[optB88-vdW//rev-vdW-DF2] *NH₃ + *O → *NH₂ + *OH on Ir(100) (remark: not checked against measurements): reaction energy (each species adsorbed separately) = -0.34 eV
[rev-vdW-DF2] the reaction cyclo[CCCH2CHCCHCHCH]* + O* → cyclo[CCCHCHCCHCHCH]* + OH* on Rh(100) (remark: not checked against measurements): reaction energy (each species adsorbed separately) = 0.06 eV